First-principles data

Formula, Space group, Method, Cl K-edge XANES first-peak cross section (BSE) [Mb]
Be2ClF7, Ama2, the Bethe-Salpeter equation for an X-ray absorption spectrum (on r²SCAN's bands), 1.31
(ClF2)(BF4), Amm2, the Bethe-Salpeter equation for an X-ray absorption spectrum (on r²SCAN's bands), 1.04